Computed values

Crystal & Case & Method & Remark & Result \\
\hline
CH3C adsorbed on Ru(10-15) & - & rev-vdW-DF2 & this method missed its lab check & ΔE_form (ref. CH4(g) and H2(g)) 0.95 eV \\
N on O's site in amorphous InGaZnO4 of low density (4.75 g/cm³) & at an O site originally bonded to Ga at 1.88 Å, Zn at 2.01 Å, In at 2.26 Å, In at 2.45 Å, Fermi level at the conduction band minimum, against ½N2 and ½O2 & DD-PBE0 & a learned potential made the glass; not checked against measurements, and a related check on crystals missed; one site in one model & defect formation energy, q = +1 5.50 eV; defect formation energy, q = -1 2.83 eV \\
CH3C(O)CHC(CH2)O_ads on molybdenum (321) & - & optB88-vdW//rev-vdW-DF2 & the same calculation in rev-vdW-DF2 missed its lab check & formation energy E_f with respect to gaseous CH4, H2O and H2 2.00 eV \\
cyclo[C(CF3)CHC(CF3)OSiO]* on Rh(111) & - & rev-vdW-DF2 & this method missed its lab check & formation energy with respect to gaseous HF, CH4, H2O, SiH4 and H2 6.47 eV \\